Computed values

compound, symmetry, case, functional, remark, result
SnPb₅Ge₆, P4̄m2, -, revPBE, -, calculated band gap 0.0 eV
CsAu, Pm-3m, -0.75% uniaxial strain along [111], LDA, doubtful, mean electronic relative permittivity 7.194; long-wavelength refractive index (mean over directions) 2.682
TiIrSe4, P2/m, -, rVV10, -, density 7.070 g/cm³; mean distance to the nearest neighbour 2.558 Å; lattice constant a 5.928 Å; lattice constant b 3.682 Å; lattice constant c 5.987 Å; β of the conventional cell 92.04 °
BaTiInSi₂, Cmmm, -, PET-OMat-S (machine-learned potential), -, energy of formation -0.2 eV per atom
BaSrSi₄, P2/m, -, LDA, -, density of states within about 0.2 eV of the Fermi level 0.269 states/eV per atom
YNbCoAu, Amm2, at 6 GPa, r²SCAN, -, calculated band gap 0.0 eV
MgZn₂Se₃, Immm, -, MACE-MPA-0 (machine-learned potential), -, energy of formation -0.7 eV per atom
Cs₃BrI₂, P4/mmm, +1.5% biaxial strain in the (001) plane, PBEsol, -, lowest optical phonon at the zone centre (negative if imaginary) 23.65 cm⁻¹
SnGePCl, -, "isolated sheet, +0.75% biaxial strain in its plane", rev-vdW-DF2, -, electron affinity 4.7 eV
Zn₆B₂C₃O₃, Pmm2, at 6 GPa, PBE, -, lattice constant a 3.000 Å; lattice constant b 6.388 Å; lattice constant c 8.147 Å; density 5.296 g/cm³; mean distance to the nearest neighbour 1.749 Å; shortest distance from C to its first shell of neighbours 1.409 Å
PdPtSe2S2, -, sheet, PBE, -, ionization potential 5.3 eV
GeHfO4, Cmmm, -, HSE06@PBE, -, calculated smallest direct gap 3.168 eV
SrCuNiAs₂, I4̄m2, -3% uniaxial strain along [100], LDA, doubtful: it includes the strain energy of another functional's geometry, energy relative to the unstrained cell 0.800 meV/atom
WMoSe4, -, "sheet, +1.2% uniaxial strain in its plane, at right angles to a shortest lattice vector", LAK, -, electron affinity 3.7 eV
InAlSb₂, Cm, -1.5% biaxial strain in the (010) plane, PET-MAD-S 1.6 (machine-learned potential), -, "energy relative to the unstrained cell 4.334 meV/atom; mean in-plane stress, positive in tension -1.423 GPa"
HgZnTe2, R3m, +2% biaxial strain in the (0001) plane, rev-vdW-DF2, -, lowest optical phonon at the zone centre (negative if imaginary) 28.38 cm⁻¹